crystal & space group & functional & result \\
\hline
NpCs$_2$Te$_3$ & Cmcm & r2SCAN+rVV10 & E_above_hull 129 meV per atom \\
ReLa$_6$Cl$_{10}$ & P1 & r2SCAN+rVV10 & E_above_hull 19 meV per atom; atomization energy per atom 4.99 eV per atom; ρ$_{calc}$ 4.56 g/cm3; formation energy per atom including spin-orbit coupling -2.246 eV per atom \\
Bi$_2$RhHo$_6$ & P$\bar{6}$2m & r2SCAN+rVV10 & E_above_hull 10 meV per atom \\
Co$_3$TeO$_8$ & C2/m & r2SCAN+U+rVV10 & E_above_hull 141 meV per atom; ρ$_{calc}$ 5.67 g/cm3; formation energy per atom including spin-orbit coupling -0.994 eV per atom \\